Formula, Symmetry, System, Method, Remark, Result
Bi8 Co1 In3 Nb4 O28, P2, "(011) face, nonmagnetic calculation", r2SCAN, may be polar, surface energy per unit area 0.86 J m⁻²
Cu1 Ga2 Gd1, Cmcm, -, r2SCAN, -, ΔEf -0.53 eV per atom